## Rb3Tm3ThTe8 in R-3m
r²SCAN+rVV10 results
volume: 38 A^3/atom